Calculated properties

HSE06 predicts that Fe on Ga's site next to S on O's site in beta-Ga2O3 in C2/m (charge +2, spin 5/2, on the O site with 3 Ga at a mean 1.91 Å and the Ga site with 6 O at a mean 2.00 Å, about C1 symmetry, nucleus: O with 3 Ga at 1.88 to 2.13 Å and 1 Fe at 2.02 Å, 2.02 Å from the atom with the most spin) has a ¹⁷O A_iso of -10.9 MHz, an anisotropic ¹⁷O hyperfine coupling constant b (A∥ = a + 2b) of -3.07 MHz, a nuclear quadrupole coupling constant of ¹⁷O of -2.78 MHz, a η_EFG of 0.30, a Voronoi atomic spin population ρ of 0.098 electrons and a s contribution to the site's PAW-sphere spin magnetisation of 0.007 electrons.
r2SCAN on HSE06 geometries gives W on Hf's site next to Y on Hf's site in HfZrO4 in Pc (polar orthorhombic phase, Hf and Zr in alternate (001) planes, charge 0, spin 1/2, about C1 symmetry, nucleus: O with 1 W at 2.00 Å, 2 Zr at 2.15 to 2.27 Å and 1 Hf at 2.36 Å, 2.0 Å from the atom with the most spin) (remark: in a test radical the isotropic part was over 25% off the all-electron value) a ¹⁷O A_iso of -1.25 MHz and an anisotropic ¹⁷O hyperfine coupling constant b (A∥ = a + 2b) of -3.89 MHz.
HSE06 predicts that a Tc-for-Hf substitution in monoclinic hafnium(IV) oxide in P2$_1$/c (charge +2, spin 1/2, about C1 symmetry, nucleus: O with 1 Tc at 1.98 Å and 2 Hf at 2.10 to 2.12 Å, 1.98 Å from the atom with the most spin) has a ¹⁷O A_iso of -0.07 MHz, an anisotropic ¹⁷O hyperfine coupling constant b (A∥ = a + 2b) of -4.83 MHz, a nuclear quadrupole coupling constant of ¹⁷O of -5.35 MHz, a η_EFG of 0.31, a Voronoi atomic spin population ρ of 0.012 electrons and a p contribution to the site's PAW-sphere spin magnetisation of 0.002 electrons.
r2SCAN on HSE06 geometries gives the Mg_Al–v_Al complex in θ-aluminum oxide in C2/m (charge -1, spin 3/2, on the Al site with 4 O at a mean 1.77 Å and the Al site with 6 O at a mean 1.93 Å, about Cs symmetry, nucleus: O with 2 Al at 1.90 Å, with the most spin) (remark: the ground state is unsure; in a test radical the isotropic part was over 25% off the all-electron value) a ¹⁷O A_iso of -33.9 MHz and an anisotropic ¹⁷O hyperfine coupling constant b (A∥ = a + 2b) of -43.1 MHz.
HSE06 predicts that Cr on Ti's site in anatase TiO2 in I41/amd (charge 0, spin 1, about C2v symmetry, nucleus: O with 1 Cr at 1.89 Å and 2 Ti at 1.95 to 1.99 Å, 1.89 Å from the atom with the most spin, mean of 2 alike) has a ¹⁷O A_iso of 4.48 MHz, an anisotropic ¹⁷O hyperfine coupling constant b (A∥ = a + 2b) of -3.32 MHz, a nuclear quadrupole coupling constant of ¹⁷O of -3.41 MHz, a η_EFG of 0.61, a Voronoi atomic spin population ρ of -0.005 electrons and a s contribution to the site's PAW-sphere spin magnetisation of -0.001 electrons.
HSE06 gives the Ge_Si–Zr_Si complex in quartz (silica) in P3₂21 (charge -1, spin 1/2, about C1 symmetry, nucleus: O with 1 Si at 1.59 Å and 1 Ge at 1.83 Å, 1.83 Å from the atom with the most spin) (remark: a lower, rearranged state exists) a ¹⁷O A_iso of -140 MHz, an anisotropic ¹⁷O hyperfine coupling constant b (A∥ = a + 2b) of -20.2 MHz, a nuclear quadrupole coupling constant of ¹⁷O of -4.63 MHz, a η_EFG of 0.60, a Voronoi atomic spin population ρ of 0.131 electrons and a s contribution to the site's PAW-sphere spin magnetisation of 0.016 electrons.
r2SCAN on HSE06 geometries predicts that the Fe_Zr defect in monoclinic zirconium dioxide (charge -2, spin 2, about C1 symmetry, nucleus: O with 2 Zr at 1.99 to 2.07 Å and 1 Fe at 2.11 Å, 2.11 Å from the atom with the most spin) (remark: in a test radical the isotropic part was over 25% off the all-electron value) has a ¹⁷O A_iso of -10.9 MHz and an anisotropic ¹⁷O hyperfine coupling constant b (A∥ = a + 2b) of -1.53 MHz.
HSE06 gives the Sn_La defect in hexagonal lanthana (charge 0, spin 1/2, about C3v symmetry, nucleus: O with 1 Sn at 2.09 Å and 3 La at 2.46 to 2.56 Å, 2.09 Å from the atom with the most spin, mean of 3 alike) (remark: this charge is never the stable one) a ¹⁷O A_iso of -67.6 MHz, an anisotropic ¹⁷O hyperfine coupling constant b (A∥ = a + 2b) of -18.5 MHz, a nuclear quadrupole coupling constant of ¹⁷O of -4.03 MHz, a η_EFG of 0.04, a Voronoi atomic spin population ρ of 0.121 electrons and a s contribution to the site's PAW-sphere spin magnetisation of 0.008 electrons.
PBEsol on HSE06 geometries gives the Ga_Mg–Ga_Mg complex in rock-salt magnesium oxide (charge -1, spin 1/2, about C2h symmetry, nucleus: O with 5 Mg at 2.07 to 2.14 Å and 1 Ga at 2.16 Å, 2.16 Å from the atom with the most spin, mean of 2 alike) (remark: this charge is never the stable one) a ¹⁷O A_iso of -42.8 MHz, an anisotropic ¹⁷O hyperfine coupling constant b (A∥ = a + 2b) of -5.75 MHz, a nuclear quadrupole coupling constant of ¹⁷O of -1.29 MHz and a Voronoi atomic spin population ρ of 0.039 electrons.
r2SCAN on HSE06 geometries gives the Ge_Y–Oᵢ complex in cubic yttria in Ia3̄ (charge 0, spin 1/2, on the Y site with 6 O at a mean 2.28 Å, about C1 symmetry, nucleus: O with 4 Y at 2.23 to 2.42 Å and 1 O at 2.53 Å, 2.53 Å from the atom with the most spin) (remark: this charge is never the stable one; in a test radical the isotropic part was over 25% off the all-electron value) a ¹⁷O A_iso of -20.4 MHz and an anisotropic ¹⁷O hyperfine coupling constant b (A∥ = a + 2b) of -11.4 MHz.